Formula & Symmetry & System & Functional & Total energy per atom referenced to zero strain [meV/atom] & Average of the two in-plane principal stresses (tension taken as positive) [GPa] \\
\hline
ordered Ge$_{0.5}$Si$_{2.5}$N$_4$ & #166 & +1.5% isotropic strain within the (0001) plane & GFN1-xTB (tight binding) & 6.797 & 7.658 \\